NiGaAlO4 (space group Imma, orthorhombic)
functional: r2SCAN
largest atomic moment: 1.63 μB
magnetisation: 0.00 T
lead of parallel spins over the best other order: -12 meV per magnetic atom